- MnPtS2O8 [C2/m, #12]: HSE06 largest spin moment on one atom 4.568 μB
- Hf2AgZn2 [P4/mbm, #127]: MS1 (remark: doubtful: it includes the strain energy of another functional's geometry) energy of formation -0.20 eV/atom
- Mo4Rh5Zn [P4/mmm, #123], (1 0 1) surface, 8.1 Å film: HSE06 density of states within about 0.2 eV of the Fermi level 0.599 states/eV per atom
- AgAuHg2S2 [P-1, #2]: r2SCAN shear modulus (Hill average) 5.91 GPa, Young's modulus (Hill average) 16.58 GPa, Poisson's ratio (Hill average) 0.403, longitudinal speed of sound in a polycrystal 2.038 km/s, transverse speed of sound in a polycrystal 0.822 km/s, elastic Debye temperature 95.58 K